2H-TaS2 (P63/mmc, hexagonal), +3% biaxial strain in (0001), no Poisson relaxation by r2SCAN+D3(BJ) => average nearest-neighbor distance 2.494 Å, shortest Ta–neighbor distance in the first coordination shell 2.494 Å, longest Ta–neighbour distance in the first coordination sphere 2.494 Å
InAsO4 (Cmcm, orthorhombic), with the lattice vectors of InVO4 by r2SCAN => average nearest-neighbor distance 1.767 Å, As-site bond length averaged over the 4 nearest neighbours 1.707 Å
Ag2SiSn (P4/mmm, tetragonal), with the lattice vectors of Ag2GaSn by r2SCAN => average nearest-neighbor distance 3.003 Å, Si-site bond length averaged over the 12 nearest neighbours 3.016 Å
Cu3Au-type Pt3Ni, +4.5% shear, axes [110] and [001] by r2SCAN => average nearest-neighbor distance 2.681 Å, shortest Pt–neighbor distance in the first coordination shell 2.681 Å, longest Pt–neighbour distance in the first coordination sphere 2.768 Å
Sc3GaAl2N6 (P3m1, trigonal), with the lattice vectors of In3GaAl2N6 by HSE06 => average nearest-neighbor distance 1.991 Å, Sc-site bond length averaged over the 4 nearest neighbours 2.088 Å
HfTiMoCo (P4mm, tetragonal), with the lattice vectors of HfTiMoPt by r2SCAN => average nearest-neighbor distance 2.767 Å, Co-site bond length averaged over the 14 nearest neighbours 2.974 Å
Y2SiMoO8 (I-4), on the lattice of Y2GeMoO8 by HSE06 => average nearest-neighbor distance 1.821 Å, Si-site bond length averaged over the 4 nearest neighbours 1.667 Å
delta-WN (P-6m2), +3.6% shear strain between [1-100] and [11-20] by r2SCAN => average nearest-neighbor distance 2.178 Å, shortest W–neighbor distance in the first coordination shell 2.178 Å, longest W–neighbour distance in the first coordination sphere 2.205 Å
Lu2Mg (P63/mmc, hexagonal), with the lattice vectors of Lu2In by r2SCAN => average nearest-neighbor distance 3.108 Å, Mg-site bond length averaged over the 11 nearest neighbours 3.296 Å
WMo3S6Te2 (P3m1), +2.4% biaxial strain in the (0001) plane, other dimensions held by r2SCAN+rVV10 => average nearest-neighbor distance 2.484 Å, shortest S–neighbor distance in the first coordination shell 2.426 Å, longest S–neighbour distance in the first coordination sphere 2.447 Å
Ge3Si7 (R3m, rhombohedral), +1.5% biaxial strain in (0001), no Poisson relaxation by HSE06 => average nearest-neighbor distance 2.384 Å, shortest Si–neighbor distance in the first coordination shell 2.357 Å, longest Si–neighbour distance in the first coordination sphere 2.419 Å
Ge2STe3 (Cm, monoclinic), +1.6% biaxial strain in (001), no Poisson relaxation by r2SCAN+D3(BJ) => average nearest-neighbor distance 2.429 Å, shortest Ge–neighbor distance in the first coordination shell 2.262 Å, longest Ge–neighbour distance in the first coordination sphere 2.262 Å
Sc4Ga3N7 (Immm, orthorhombic), with the lattice vectors of Sc4In3N7 by r2SCAN => average nearest-neighbor distance 2.254 Å, Ga-site bond length averaged over the 6 nearest neighbours 2.260 Å
In5As4Sb (Imm2, orthorhombic) by r2SCAN => average nearest-neighbor distance 2.662 Å, lattice parameter a 4.386 Å, b lattice parameter 21.93 Å, c 6.190 Å, In-site bond length averaged over the 4 nearest neighbours 2.686 Å
ScTl2InCl6 (R3), +3% uniaxial strain along [1-100], other dimensions held by PBEsol => average nearest-neighbor distance 2.678 Å, shortest Tl–neighbor distance in the first coordination shell 3.137 Å, longest Tl–neighbour distance in the first coordination sphere 3.289 Å
rutile GeO2 (P42/mnm, tetragonal), -2.25% biaxial strain in (110), no Poisson relaxation by r2SCAN => average nearest-neighbor distance 1.849 Å, shortest Ge–neighbor distance in the first coordination shell 1.840 Å, longest Ge–neighbour distance in the first coordination sphere 1.900 Å
NiPt5Fe2 (I4/mmm, tetragonal), -3.6% biaxial strain in (001), no Poisson relaxation by r2SCAN => average nearest-neighbor distance 2.641 Å, shortest Ni–neighbor distance in the first coordination shell 2.641 Å, longest Ni–neighbour distance in the first coordination sphere 2.656 Å
In2GaTe2Se (P-3m1, trigonal), +3% biaxial strain in (11-20), no Poisson relaxation by r2SCAN => average nearest-neighbor distance 3.024 Å, shortest In–neighbor distance in the first coordination shell 2.997 Å, longest In–neighbour distance in the first coordination sphere 3.092 Å
Mg2Si (Fm-3m), +2% uniaxial strain along [111], other dimensions held by HSE06 => average nearest-neighbor distance 2.748 Å, shortest Si–neighbor distance in the first coordination shell 2.748 Å, longest Si–neighbour distance in the first coordination sphere 2.792 Å
Nb2MoO8 (P1, triclinic), +2.4% biaxial strain in (001), no Poisson relaxation by r2SCAN => average nearest-neighbor distance 1.828 Å, shortest O–neighbor distance in the first coordination shell 1.714 Å, longest O–neighbour distance in the first coordination sphere 2.167 Å
In2Ga2N3As (Pmm2, orthorhombic), with the lattice vectors of In2Al2N3As by r2SCAN => average nearest-neighbor distance 2.073 Å, mean first-shell distance at the Ga site 1.993 Å
Ta3Sn (Pm-3n), -1.5% uniaxial strain along [111], other dimensions held by r2SCAN => average nearest-neighbor distance 2.711 Å, shortest Sn–neighbor distance in the first coordination shell 2.938 Å, longest Sn–neighbour distance in the first coordination sphere 2.952 Å
RbKBr2 (Fm-3m, cubic), with the lattice vectors of RbKCl2 by HSE06 => average nearest-neighbor distance 3.374 Å, Br-site bond length averaged over the 8 nearest neighbours 3.374 Å
HfTaAl2 (Cmmm, orthorhombic), with the lattice vectors of TiTaAl2 by r2SCAN => average nearest-neighbor distance 2.813 Å, Hf-site bond length averaged over the 12 nearest neighbours 2.845 Å